DFT results

Formula & Space group & Theory & Plasma energy [eV] & Fermi velocity v_F (rms) [×10⁵ m/s] & ρλ [×10⁻¹⁶ Ω m²] & Plasma frequency along the direction where it is lowest [eV] & Maximum plasma frequency [eV] & ρ × λ (best axis) [×10⁻¹⁶ Ω m²] \\
\hline
Y4Pd3Al16 & P4/mmm & r2SCAN meta-GGA & 2.97 & 5.46 & 33.1 & 1.85 & 3.40 & 26.1 \\
tetragonal BaGaGeRh2 & I4mm & r2SCAN meta-GGA & 3.75 & 5.71 & 20.8 & 3.11 & 4.78 & 13.1 \\
CoPt8Cu2 & C2/m & r2SCAN meta-GGA & 3.45 & 2.83 & 13.8 & 3.19 & 3.64 & 11.7 \\
monoclinic In5Mg4Zn2 & P2/m & r2SCAN meta-GGA & 7.35 & 11.2 & 10.8 & 6.67 & 8.07 & 9.41 \\
rhombohedral Pd3Sc4 & R-3m & r2SCAN meta-GGA & 3.74 & 3.83 & 14.2 & 3.58 & 3.81 & 13.7 \\
tetragonal Al4Ni15Sc & P4/mmm & r2SCAN meta-GGA & 3.32 & 2.97 & 15.5 & 2.51 & 3.66 & 12.9 \\
monoclinic CoNi5Pt2 & C2/m & r2SCAN meta-GGA & 5.07 & 3.41 & 9.17 & 4.91 & 5.29 & 8.58 \\
orthorhombic MgPt4Si2Y & Amm2 & r2SCAN meta-GGA & 4.09 & 5.94 & 18.4 & 3.48 & 5.09 & 12.3 \\